{"compound": "BaH(OH)", "space_group": "No. 62", "system": "(102) surface", "method": "r²SCAN", "surface energy [J/m2]": 0.43}
{"compound": "La3P2S", "space_group": "No. 71", "method": "r2SCAN+rVV10", "volume [Å³/atom]": 26.8}
{"compound": "CuPt-ordered In2SbAs", "space_group": "R3m", "method": "r2SCAN+rVV10", "net magnetic moment [μB/atom]": 0.00}
{"compound": "CdSiN2", "space_group": "No. 33", "system": "temperature: 300, mass of: Cd, mass: 24.3", "method": "Boltzmann equation in r2SCAN+rVV10, with Cd's mass set to 24.3", "mean lattice thermal conductivity at 300 K by the Boltzmann equation in r2SCAN, with one element's mass changed [W/(m K)]": 41.71, "lattice thermal conductivity in its best direction at 300 K by the Boltzmann equation in r2SCAN, with one element's mass changed [W/(m K)]": 44.59, "lattice thermal conductivity in its worst direction at 300 K by the Boltzmann equation in r2SCAN, with one element's mass changed [W/(m K)]": 37.19, "ratio of the best direction's lattice thermal conductivity to the worst's at 300 K by the Boltzmann equation in r2SCAN, with one element's mass changed": 1.20, "mean lattice thermal conductivity with one isotope of each element at 300 K by the Boltzmann equation in r2SCAN, with one element's mass changed [W/(m K)]": 42.29, "mean width of the phonons, as a share of their frequency, at 300 K by the Boltzmann equation in r2SCAN, with one element's mass changed [%]": 0.56}
{"compound": "Ag2MgGeS4", "space_group": "No. 7", "system": "temperature: 300", "method": "derived from AMSET without the carriers' screening of phonons (r2SCAN's bands fitted to HSE06's, with spin-orbit coupling), and from the phonons' Boltzmann equation (r2SCAN)", "peak figure of merit with electrons at 900 K for the lattice scaled from 300 K": 0.92}
{"compound": "AgZnGaTe3 (106) surface", "space_group": "No. 122", "method": "r²SCAN", "surface energy [J/m2]": 0.33}
{"compound": "calcium orthogermanate", "space_group": "No. 164", "method": "Boltzmann equation in the hybrid HSE06", "share of the lattice thermal conductivity that is tunnelling between modes in HSE06 at 300 K [%]": 8.06, "ratio of the best direction's lattice thermal conductivity to the worst's at 300 K by the Boltzmann equation in HSE06": 2.22, "lattice thermal conductivity in its worst direction at 300 K by the Boltzmann equation in HSE06 [W/(m K)]": 2.96, "mean width of the phonons, as a share of their frequency, in HSE06 at 300 K [%]": 1.9, "mean lattice thermal conductivity at 300 K by the Boltzmann equation in HSE06 [W/(m K)]": 4.16, "experimental value": "Ca2GeO4 (cunyite, Pnma): thermal conductivity 0.03 W/(cm K) (298 K, Cr4+-doped laser crystal)"}
{"compound": "Bi2SiO5", "space_group": "Cmc21", "method": "HSE06 with independent particles", "Abbe number on HSE06's bands": 30.3, "electronic permittivity by independent particles on HSE06's bands": 4.27}